{"formula": "chlorine-terminated Si(001)-2×1 surface", "case": "reaction GeH2(g) + Cl* → GeH2Cl* (insertion in a surface bond) at a surface Ge atom next to Ge, 2.36 nm² cell", "xc": "r2SCAN+rVV10", "transition-state interatomic distance of the Ge–Ge bond made in the reaction [Å]": 3.16, "R(Ge-Cl) in the transition-state geometry, new bond [Å]": 3.33, "R(Ge-Cl) in the transition-state geometry, bond broken [Å]": 2.20, "lower bound on ν‡ (imaginary mode, absolute value) [cm⁻¹]": 49}
{"formula": "2×2 adatom structure of clean Ge(111)", "case": "reaction Ge2H6(g) → GeH3* + GeH3* (dissociative adsorption; GeH3 goes to the Ge adatom and GeH3 to the Ge rest atom) at an adatom and the nearest rest atom (bare Ge and bare Ge), 1.66 nm² cell", "xc": "r2SCAN+rVV10", "Ge-Ge distance at the transition state (a bond that the reaction forms, shorter of two) [Å]": 2.80, "Ge-Ge distance at the transition state (a bond that the reaction forms, longer of two) [Å]": 2.86, "TS bond length of the Ge–Ge bond that is cleaved [Å]": 2.70, "lower bound on ν‡ (imaginary mode, absolute value) [cm⁻¹]": 191}